Simulation summary

With r²SCAN, we obtain for La₂RuVO₆ (P2₁/c, no. 14) a ΔHf of -2.86 eV atom⁻¹.
Calculations on Mn2Fe2Rh5Hg3 (Pmmm) with r²SCAN yield a ΔHf of -0.21 eV atom⁻¹.
Calculations on Sc₁₂Co₆In (Im3̄, no. 204) with r²SCAN yield a ΔHf of -0.22 eV atom⁻¹.
Calculations on Cu₂MgSiSe₄ (I4̄2m, no. 121) with r²SCAN+rVV10 yield a ΔHf of -0.63 eV atom⁻¹.
With r²SCAN, we obtain for SrPd₇ClF₁₅ (R3, no. 146) a ΔHf of -1.68 eV atom⁻¹.
Calculations on In₂SbAs (P2₁2₁2₁, no. 19) with r²SCAN+rVV10 yield a ΔHf of -0.20 eV atom⁻¹.
Calculations on CuAuGa₂O₄ (P6̄m2, no. 187) with r²SCAN yield a ΔHf of -1.42 eV atom⁻¹.
Calculations on PbCu₁₁Zn₆AlGe₅Se₂₄ (P1, no. 1) with HSE yield a ΔHf of -0.49 eV atom⁻¹.